## Ti2TaMn (space group I4/mmm)
PBEsol results
lattice parameter a: 4.249 Å
unit-cell parameter c: 13.30 Å
ρ: 9.174 g/cm3
mean nearest-neighbor separation: 2.638 Å

## RePd₅Sn (space group P4/mmm, #123)
r2SCAN results
remark: doubtful: the cells may be in different spin or electronic states, so their differences needn't come from the stated change
lattice parameter a: 3.889 Å